Compound & Space group & System & Functional & Remark & Result & lab value \\
\hline
WMo2SnSe8 & P-6m2 & - & GFN1-xTB (tight binding) & doubtful: it relaxed to a cell whose proportions differ from the given one's by over 8% & volume 20 Å³/atom & - \\
BaSrTiNbO6 & F-43m, cubic & - & PBEsol & - & lowest optical phonon at the zone centre (negative if imaginary) 90.39 cm⁻¹ & - \\
InVC2 & P3m1 & +1% uniaxial strain along [0001] & PET-MAD-S 1.6 (machine-learned potential) & - & volume 14 Å³/atom & - \\
YNi2B2C & I4/mmm & at 15 GPa & SevenNet-0 (machine-learned potential) & - & volume 10 Å³/atom & - \\
Na4RuPtSb4 & C2/m, monoclinic & uniaxial [010] strain of +2.25% & PBE & - & density of states within about 0.2 eV of the Fermi level 0.400 states/eV per atom; energy relative to the unstrained cell 1.680 meV/atom; uniaxial stress, positive in tension 0.980 GPa & - \\
NbW & Cmmm, orthorhombic & 9 GPa & revPBE & - & calculated band gap 0.0 eV & - \\
Cu3Te2Se & P-6m2, hexagonal & - & PBE & doubtful: it includes the strain energy of another functional's geometry & energy of formation 0.0 eV/atom & - \\
Ca2CdZn2O5 & R3m, rhombohedral & - & LDA & - & calculated smallest direct gap 0.859 eV & - \\
AsI3 & R-3, rhombohedral & 0.5 GPa & PBEsol+D3 & - & mean electron mass 0.51 m_e & - \\
In4N3F3 & C2, monoclinic & - & PBEsol & - & energy of formation -0.9 eV/atom & - \\
Hg5Se2Te3 & I-4m2 & - & Stillinger-Weber (force field) & without LO-TO splitting & top optical phonon 204 cm-1 & - \\
trigonal Se & - & 1 GPa & PBE+D3(BJ) & - & lattice constant a 3.973 Å; lattice constant c 5.143 Å; density 5.596 g/cm³; mean distance to the nearest neighbour 2.453 Å; mean distance from the Se site to its 6 nearest neighbours 2.897 Å & Se (gray (metallic), hexagonal, P3121) at ambient pressure: density 4.81 g/cm³ (293 K); Se (hexagonal, P3121) at ambient pressure: a = 4.36 Å (298 K) \\
BN & F-43m, cubic & - & LDA & - & energy of formation -1.6 eV/atom & formation enthalpy -266.1 kJ/mol (cubic (c-BN), 298 K) \\
ZnSnO2 & P4mm, tetragonal & 1 GPa & PBE+D3(BJ) & - & change in volume -4.103 % & - \\
ZrSeTe & - & free-standing 2D crystal, both in-plane lattice constants changed by -1% & PBE & - & mean distance to the nearest neighbour 2.760 Å; height between the outermost atoms 3.405 Å; shortest distance from Zr to its first shell of neighbours 2.679 Å; longest distance from Zr to its first shell of neighbours 2.922 Å & - \\
GeSb2SeTe3 & Imm2, orthorhombic & - & PBE & - & energy of formation -0.1 eV/atom & - \\